Compound, Symmetry, Method, Formation energy per atom [eV/atom]
Hf2TaWC4, #139, PET-OMat-S (machine-learned potential), -0.6
Au6In, #12, r2SCAN+SOC, -0.1
HfNbRu2N4, P3m1, SevenNet-l3i5 (machine-learned potential), -0.4
Ag6N2O6SeS, #146, r2SCAN+D3(BJ), -0.3